DFT results

## Ba2AgP (R-3m)
r²SCAN+rVV10 results
mean Ba Bader volume: 30.7 Å^3
mean Ag Bader volume: 46.5 Å^3
mean P Bader volume: 43.0 Å^3

## PdSe6Br2 (P-1)
r²SCAN+rVV10 results
number of 4d electrons per palladium atom in filled states: 8.9
occupied Pd 4d band center relative to the valence band maximum: -2.47 eV
number of 4p electrons per selenium atom in filled states: 4.0
occupied Se 4p band center relative to the valence band maximum: -3.40 eV
number of 4p electrons per bromine atom in filled states: 5.4
occupied Br 4p band center relative to the valence band maximum: -2.48 eV

## CoGaCrO4 (P4122)
r²SCAN+U results
B/G ratio: 2.54
longitudinal speed of sound: 7.51 km s⁻¹
speed of sound (transverse waves): 3.81 km s⁻¹
mean sound velocity v_m: 4.27 km s⁻¹
Θ_D: 585 K
minimum lattice contribution to the thermal conductivity: 1.8 W/(m·K)

## K2Zn4Mn2Si4O15 (Imm2)
r²SCAN+U results
avg. Bader charge (K): 0.87 e
avg. Bader charge (Zn): 1.36 e
avg. Bader charge (Mn): 1.53 e
avg. Bader charge (Si): 3.31 e
avg. Bader charge (O): -1.56 e

## NbLiRbCl6 (P-31c)
r²SCAN+rVV10 results
ΔE_hull: 54 meV per atom
cohesion energy: 3.77 eV atom⁻¹
density: 2.56 g/cm³

## WCr2BiO8 (Cmmm)
HSE06 results
calculated bandgap energy: 0.00 eV

## SnMnAg2Se4 (Pmn21)
r²SCAN+rVV10 results
effective mass of electrons: 0.16 m_0

## C6H16CdN2O11 (C2/c)
r²SCAN+rVV10 results
second-order elastic constant C44: 13.7 GPa
second-order elastic constant C55: 12.1 GPa
second-order elastic constant C66: 7.0 GPa
second-order elastic constant C15: -4.4 GPa
second-order elastic constant C25: -10.2 GPa
second-order elastic constant C35: -8.6 GPa

## Cs3PmBi2Te6 (C2/m)
r²SCAN+rVV10 results
m_h* along b: 0.85 m_0
hole eff. mass (2° from a): 0.88 m_0
hole effective mass at 2° from the c* axis: 4.9 m_0

## SnGaLa (P3m1)
r2SCAN results
electric field gradient V_zz at La: 4.97 ×10²¹ V/m²
La quadrupolar asymmetry parameter η_Q: 0.00
size of the La NMR quadrupolar coupling C_Q: 24.8 MHz
highest pure quadrupole resonance frequency of lanthanum: 5.31 MHz
electric field gradient V_zz at Ga: -0.06 ×10²¹ V/m²
Ga quadrupolar asymmetry parameter η_Q: 0.00

## NiCs2P2S6 (P21/c)
r²SCAN+rVV10 shifted to the HSE06 gap results
n at 589 nm along the indicatrix axis 46° from the crystallographic c axis: 2.07
index of refraction for b-polarized light (589 nm): 2.11
n (λ = 589 nm, E at 10° to a): 2.31

## Co2NbSc (P4/mmm)
r2SCAN results
Re ε_r at 633 nm wavelength: 13
imaginary dielectric function ε_2(633 nm): 22